Mo(acac)3 adsorbed on Mo(110) precovered with 6.8 NH per nm², 1.75 nm² cell, acac: acetylacetonate by r²SCAN+rVV10//rev-vdW-DF2 (remark: the same calculation in rev-vdW-DF2 missed its lab check on clean surfaces) -> adsorption energy (negative if bound) -4.27 eV, change in adsorption energy from the clean surface (positive if weaker) 3.02 eV
RuCl4 adsorbed on Ru(0001) precovered with 7.9 CO per nm², 1.02 nm² cell by RPBE//rev-vdW-DF2 (remark: the same calculation in rev-vdW-DF2 missed its lab check on clean surfaces) -> adsorption energy (negative if bound) -0.10 eV
SiHI3 on the Co/Si-terminated (110) surface of CoSi2 by r²SCAN+rVV10//rev-vdW-DF2 (remark: the same calculation in rev-vdW-DF2 missed its lab check; some starts fell apart, so it may be short-lived) -> adsorption energy (negative if bound) -1.22 eV, formation energy (against HI(g), SiH4(g) and H2(g)) -3.32 eV